r2SCAN meta-GGA predicts that AgNaXeO2 [P-1] has a mean atomic volume of 25.0 Å³/atom. DFT (PBEsol) predicts that KSbO3-type Os3Bi3O11 has a mean atomic volume of 11.9 Å³/atom. vdW-DF-cx predicts that La2NI3 [P-1] has a mean atomic volume of 33.6 Å³/atom. r2SCAN meta-GGA gives VNdTlN3 [P21/c] (non-spin-polarized) a mean atomic volume of 15.7 Å³/atom. r2SCAN+rVV10 predicts that Ni3GeS5 [Cmcm] has a mean atomic volume of 17.8 Å³/atom. r2SCAN meta-GGA gives Ta5MnPb4LiS11 [R3m] a mean atomic volume of 20.6 Å³/atom. r2SCAN meta-GGA predicts that Hf3BC2 [R-3m] has a mean atomic volume of 12.8 Å³/atom. r2SCAN meta-GGA predicts that InCuCa2 [P-3m1] has a mean atomic volume of 25.3 Å³/atom. r2SCAN+rVV10 predicts that Sc5Sb3Te12 [P2/m] (non-spin-polarized) has a mean atomic volume of 32.0 Å³/atom. r2SCAN+rVV10 gives Ga2SbAs3 [Cmc21] a mean atomic volume of 25.3 Å³/atom. r2SCAN+rVV10 predicts that In2FeSiSe6 [P21] has a mean atomic volume of 26.6 Å³/atom. optB86b-vdW predicts that C2OF6 [C2] has a mean atomic volume of 12.2 Å³/atom.